Cu2Au2Zn in C2/m, No. 12
functional: DFT (r2SCAN)
Fermi-level DOS projected onto Cu 3d orbitals (per eV per Cu atom): 0.10
Fermi-level DOS projected onto Au 5d orbitals (per eV per Au atom): 0.070
Fermi-level DOS projected onto Zn 3d orbitals (per eV per Zn atom): 0.007

Y4Co3Ga16 in P4/mmm, No. 123
functional: DFT (r2SCAN)
Fermi-level DOS projected onto Y 4d orbitals (per eV per Y atom): 0.18
Fermi-level DOS projected onto Co 3d orbitals (per eV per Co atom): 0.31
Fermi-level DOS projected onto Ga 4s orbitals (per eV per Ga atom): 0.019
Fermi-level DOS projected onto Ga 4p orbitals (per eV per Ga atom): 0.11

Ca5Sn3H in I4/mcm, No. 140
functional: DFT (r2SCAN)
Fermi-level DOS projected onto Ca 3d orbitals (per eV per Ca atom): 0.44
Fermi-level DOS projected onto Sn 5s orbitals (per eV per Sn atom): 0.003
Fermi-level DOS projected onto Sn 5p orbitals (per eV per Sn atom): 1.13
Fermi-level DOS projected onto H 1s orbitals (per eV per H atom): 0.003

Ba2Al7Ge in P-4m2, No. 115
functional: DFT (r2SCAN)
Fermi-level DOS projected onto Ba 5d orbitals (per eV per Ba atom): 0.20
Fermi-level DOS projected onto Al 3p orbitals (per eV per Al atom): 0.17
Fermi-level DOS projected onto Ge 4s orbitals (per eV per Ge atom): 0.081
Fermi-level DOS projected onto Ge 4p orbitals (per eV per Ge atom): 0.20

IrZn3 in Pmmn
functional: DFT (r2SCAN)
Fermi-level DOS projected onto Ir 5d orbitals (per eV per Ir atom): 0.52
Fermi-level DOS projected onto Zn 3d orbitals (per eV per Zn atom): 0.009

VRuRhAl in F-43m
functional: DFT (r2SCAN)
Fermi-level DOS projected onto V 3d orbitals (per eV per V atom): 2.44
Fermi-level DOS projected onto Ru 4d orbitals (per eV per Ru atom): 0.39
Fermi-level DOS projected onto Rh 4d orbitals (per eV per Rh atom): 0.73
Fermi-level DOS projected onto Al 3p orbitals (per eV per Al atom): 0.041

ordered Hf0.75Ti0.25Al2 in R3m, No. 160
functional: DFT (r2SCAN)
Fermi-level DOS projected onto Hf 5d orbitals (per eV per Hf atom): 0.49
Fermi-level DOS projected onto Ti 3d orbitals (per eV per Ti atom): 0.79
Fermi-level DOS projected onto Al 3p orbitals (per eV per Al atom): 0.023

Ni5Al6 in Immm, No. 71
functional: DFT (r2SCAN)
Fermi-level DOS projected onto Ni 3d orbitals (per eV per Ni atom): 0.48
Fermi-level DOS projected onto Al 3p orbitals (per eV per Al atom): 0.26

MgCu8 in I4/mmm, No. 139
functional: DFT (r2SCAN)
Fermi-level DOS projected onto Cu 3d orbitals (per eV per Cu atom): 0.090

K3Ce3SnSe8 in R-3m, No. 166
functional: r2SCAN+rVV10
Fermi-level DOS projected onto Ce 5d orbitals (per eV per Ce atom): 0.095
Fermi-level DOS projected onto Ce 4f orbitals (per eV per Ce atom): 3.79
Fermi-level DOS projected onto Sn 5s orbitals (per eV per Sn atom): 0.30
Fermi-level DOS projected onto Sn 5p orbitals (per eV per Sn atom): 0.016
Fermi-level DOS projected onto Se 4p orbitals (per eV per Se atom): 0.055

Ba3IrZn in P2_1/m, No. 11
functional: r2SCAN+rVV10
Fermi-level DOS projected onto Ba 5d orbitals (per eV per Ba atom): 0.78
Fermi-level DOS projected onto Ir 5d orbitals (per eV per Ir atom): 0.24
Fermi-level DOS projected onto Zn 3d orbitals (per eV per Zn atom): 0.006

ordered Sr1.5Ca3.5Pd2 in C2/m, No. 12
functional: DFT (r2SCAN)
Fermi-level DOS projected onto Sr 4d orbitals (per eV per Sr atom): 0.55
Fermi-level DOS projected onto Ca 3d orbitals (per eV per Ca atom): 0.51
Fermi-level DOS projected onto Pd 4d orbitals (per eV per Pd atom): 0.094

NiIr3Ga3 in Cmmm, No. 65
functional: DFT (r2SCAN)
Fermi-level DOS projected onto Ni 3d orbitals (per eV per Ni atom): 1.21
Fermi-level DOS projected onto Ir 5d orbitals (per eV per Ir atom): 0.46
Fermi-level DOS projected onto Ga 4s orbitals (per eV per Ga atom): 0.020
Fermi-level DOS projected onto Ga 4p orbitals (per eV per Ga atom): 0.15

Cs4Au3Tl in Pmm2, No. 25
functional: DFT (r2SCAN)
Fermi-level DOS projected onto Au 5d orbitals (per eV per Au atom): 0.025
Fermi-level DOS projected onto Tl 6s orbitals (per eV per Tl atom): 0.033
Fermi-level DOS projected onto Tl 6p orbitals (per eV per Tl atom): 1.70

Sc6NiIn2 in P-62m, No. 189
functional: DFT (r2SCAN)
Fermi-level DOS projected onto Sc 3d orbitals (per eV per Sc atom): 0.77
Fermi-level DOS projected onto Ni 3d orbitals (per eV per Ni atom): 0.23
Fermi-level DOS projected onto In 5s orbitals (per eV per In atom): 0.015
Fermi-level DOS projected onto In 5p orbitals (per eV per In atom): 0.25

MgBi3 in Imm2, No. 44
functional: r2SCAN+rVV10
Fermi-level DOS projected onto Bi 6s orbitals (per eV per Bi atom): 0.027
Fermi-level DOS projected onto Bi 6p orbitals (per eV per Bi atom): 0.75